Crystal; Symmetry; Case; Functional; Remark; Result
L-Mg2NF (001); -; 5.0-Å-thick slab; MS-B86bl; -; E_surf 0.81 J/m^2
hexagonal HfNb6AlC4; No. 187; -; PBEsol; -; density of states within about 0.4 eV of the Fermi energy 0.472 states/eV per atom
monoclinic Pt7Cu5; No. 12; -; PBEsol; without LO-TO splitting; top zone-centre optical mode 219 cm^-1
β-MoSi2; P6222; Au substituting for Mo, 1 in 9; HSE06; -; calculated E_gap (HOMO-LUMO) 0.000 eV
MgCd2Hg2Se5; I-4m2; (100) surface, 8.6 Å film; HSE06; -; EA 4.33 eV
In2V2O7; C2/m; -; PET-OMat-S (machine-learned potential); -; atomic volume 14.0 Å3/atom
monoclinic VSi2O6 (001); No. 15; 5.0-Å-thick slab; r2SCAN; -; E_vac − E_VBM 5.98 eV
TaPtAl; F-43m; -; PBEsol; -; lowest optical-branch frequency at the BZ center (negative for an imaginary mode) 182.6 cm^-1
tetragonal V2SiO5; No. 141; -; HSE06; -; "calculated largest gap near E_F 2.312 eV; calculated E_gap (HOMO-LUMO) 2.312 eV; largest local magnetic moment (spin contribution) 1.679 μB"
tetragonal MgPd4In3; No. 139; neutral palladium-on-indium antisite defect (8-fold site), cell size N_atoms = 32; HSE06; -; density of states within about 0.4 eV of the Fermi energy 0.293 states/eV per atom
tetragonal ZrPbO4 (110); No. 88; 7.4-Å-thick slab; HSE06; -; "average nearest-neighbor distance ⟨d_NN⟩ 2.043 Å; extent of the slab's atomic coordinates along the surface normal 5.826 Å; shortest interatomic contact 1.968 Å"
trigonal MgHgZn2Te4 (11-20); No. 156; 6.6-Å-thick slab; PBEsol; -; E_vac − E_VBM 5.42 eV
tetragonal Ti4AuZn; No. 123; -; PBEsol; -; atomic volume 16.1 Å3/atom
rhombohedral Zr2Ti2VC5; No. 166; phosphorus-on-carbon substitution (next to 3 Ti and 3 Zr), site fraction 1/20; PET-OMAD-S (machine-learned potential); -; energy of substitution 0.40 eV
tetragonal CrPd14Ag; No. 123; neutral palladium-site vacancy (site 4 of 5), cell size N_atoms = 32; HSEsol; -; "density of states within about 0.4 eV of the Fermi energy 0.619 states/eV per atom; spin polarisation of the electronic states near the Fermi level -57.99 %; total spin moment m_s of the cell 0.517 μB; largest local magnetic moment (spin contribution) 3.534 μB"
rhombohedral NaScPb2O6; No. 146; neutral oxygen-site vacancy (site 1 of 2), 30-atom supercell, referenced to the pure elements; MACE-MPA-0 (machine-learned potential); -; formation energy E_f 1.60 eV
orthorhombic Sc4CP2 (010); No. 55; 15.5-Å-thick slab; HSEsol; doubtful: it includes the strain energy of another functional's geometry; E_surf 1.79 J/m^2
tetragonal Zr3Mn2Zn (110); No. 123; 9.0-Å-thick slab; r2SCAN; -; "density of states within about 0.2 eV of the Fermi energy 0.847 states/eV per atom; spin polarisation of the electronic states near the Fermi level -42.31 %; largest local magnetic moment (spin contribution) 3.187 μB"
monoclinic Mn2As2O7 (110); No. 12; 15.7-Å-thick slab; LDA; not the ground state; total magnetic moment per atom 0.91 μB/atom
VSnS4; P21/c; -; HSE12; -; calculated band-gap energy 0.00 eV
cubic Cr; No. 223; substitutional aluminum impurity (12-fold site), site fraction 1/32; mBEEF; -; density of states within about 0.4 eV of the Fermi energy 0.773 states/eV per atom
monoclinic CoVO4; No. 12; -; r2SCAN; -; calculated band-gap energy 1.30 eV
wurtz-stannite Cu2CdSiS4; -; germanium-on-silicon substitution, site fraction 1/4; r2SCAN+D3(BJ); -; energy of substitution 1.01 eV
monoclinic SiO2; No. 12; bromine-on-oxygen substitution (site 4 of 8), site fraction 1/24; HSE06; -; "lattice parameter along the a axis 10.20 Å; unit cell dimension b 15.15 Å; lattice constant c 8.886 Å; mean dopant–neighbour distance over the 2 closest atoms 2.571 Å; change in cell volume per atom -2.559 %"
trigonal MgPb2SSe2 (11-20); No. 156; 6.1-Å-thick slab; r2SCAN; -; E_surf 0.51 J/m^2
tetragonal BeZnTe2; No. 115; neutral beryllium-site vacancy, 32-atom supercell, referenced to the pure elements; PBEsol; -; formation energy E_f 1.95 eV
TlTaF6; R-3; Pb substituting for Tl, 1 in 4; AM05; -; "total spin moment m_s of the cell 1 μB; largest local magnetic moment (spin contribution) 0.212 μB"
tetragonal AgIn3As2Se2; No. 115; neutral silver-site vacancy, cell size N_atoms = 32; optB86b-vdW; -; calculated E_gap (HOMO-LUMO) 0.000 eV
rhombohedral HfTiN2 (11-20); No. 166; 6.2-Å-thick slab; r2SCAN; -; work function Φ 3.16 eV
double perovskite MgLa2GeO6; -; indium-on-germanium substitution, site fraction 1/4; PBEsol; -; "calculated largest gap near E_F 4.354 eV; calculated E_gap (HOMO-LUMO) 0.000 eV"
tetragonal Hf3FePt12; No. 123; tantalum-on-hafnium substitution (site 1 of 2), site fraction 1/6; optPBE-vdW; -; "density of states within about 0.4 eV of the Fermi energy 0.510 states/eV per atom; spin polarisation of the electronic states near the Fermi level -38.27 %; total spin moment m_s of the cell 9.456 μB; largest local magnetic moment (spin contribution) 3.358 μB"
AlB3N4; R3m; (11-20) surface, 6.7 Å film; r2SCAN+D4; -; calculated band-gap energy 2.51 eV